r²SCAN run on indium monosulfide, 2D slab finished: electron affinity χ = 4.3 eV
HSE run on H2FeO2, 2D slab finished: electron affinity χ = 1.1 eV
r²SCAN run on ReVSe2S2, 2D slab, +0.5% uniaxial strain in its plane, at right angles to a shortest lattice vector (remark: doubtful) finished: electron affinity χ = 4.4 eV
PBE+SOC run on AsSbSTe2, sheet, -1% biaxial strain in its plane finished: electron affinity χ = 4.2 eV
rev-vdW-DF2 run on GeSSe, 2D slab, on the lattice of SnSSe (remark: doubtful) finished: electron affinity χ = 6.6 eV
GGA-PBE run on ordered Bi2Se1.5Te1.5, 2D slab (remark: doubtful) finished: electron affinity χ = 4.6 eV
PW91 run on cadmium iodide, 2D slab finished: electron affinity χ = 4.0 eV
GGA-PBEsol run on SnTiS4, 2D slab, +3% uniaxial strain along a shortest lattice vector finished: electron affinity χ = 6.4 eV
GGA-PBEsol run on H2ZnO2, 2D slab, +2% biaxial strain in its plane finished: electron affinity χ = 1.6 eV
GGA-PBEsol run on Sn3SSe5, 2D slab (remark: doubtful) finished: electron affinity χ = 5.3 eV
GGA-PBEsol run on lead chloride, 2D slab finished: electron affinity χ = 4.3 eV
GGA-PBEsol run on SnPbI6, 2D slab, +4.8% biaxial strain in its plane finished: electron affinity χ = 5.2 eV
GGA-PBE run on BiSb5Te9, 2D slab, +1% uniaxial strain in its plane, at right angles to a shortest lattice vector finished: electron affinity χ = 4.5 eV
GGA-PBE run on Sc2SeTe2, 2D slab finished: electron affinity χ = 4.9 eV
GGA-PBEsol run on GeBi2Te4, sheet (remark: doubtful) finished: electron affinity χ = 4.8 eV
RPBE run on BiSb3Se6, sheet (remark: doubtful) finished: electron affinity χ = 4.9 eV
PBE+D3 run on Al2SeS, sheet, -1.5% biaxial strain in its plane (remark: doubtful) finished: electron affinity χ = 4.0 eV
GGA-PBEsol run on antimony trisulfide, 2D slab, +2.4% uniaxial strain along a shortest lattice vector finished: electron affinity χ = 5.3 eV
GGA-PBE run on W3SSe5, 2D slab (remark: doubtful) finished: electron affinity χ = 3.5 eV
HSE06@PBE run on Sb2SeTe2, 2D slab (remark: doubtful) finished: electron affinity χ = 4.0 eV
GGA-PBEsol run on zinc sulfide, 2D slab finished: electron affinity χ = 3.4 eV
GGA-PBEsol run on PbMgO2, 2D slab, +2% biaxial strain in its plane (remark: doubtful) finished: electron affinity χ = 2.6 eV
vdW-DF-cx run on GeSb2S4, 2D slab, +0.5% biaxial strain in its plane (remark: doubtful) finished: electron affinity χ = 6.0 eV
GGA-PBEsol run on ordered PbS0.5Se0.5, 2D slab (remark: doubtful) finished: electron affinity χ = 3.2 eV
GGA-PBE run on Sn3ZrS8, 2D slab, +0.75% uniaxial strain in its plane, at right angles to a shortest lattice vector finished: electron affinity χ = 5.9 eV
DFT-LDA run on BiSbSe3, 2D slab finished: electron affinity χ = 5.4 eV
PBEsol+D3 run on ordered Ge0.5Sn0.5I2, 2D slab, +1.5% biaxial strain in its plane finished: electron affinity χ = 4.0 eV
HSE06@PBE run on SnHf2S3Se3, 2D slab, +1.5% biaxial strain in its plane finished: electron affinity χ = 5.2 eV
GGA-PBE run on Sn3Se4S2, 2D slab, +2% uniaxial strain in its plane, at right angles to a shortest lattice vector, other dimensions held finished: electron affinity χ = 5.4 eV
HSEsol run on hafnium diselenide, 2D slab finished: electron affinity χ = 4.9 eV
PBE0@PBE run on calcium hydride iodide, 2D slab finished: electron affinity χ = 1.7 eV
GGA-PBE run on W2Se3S, sheet finished: electron affinity χ = 3.6 eV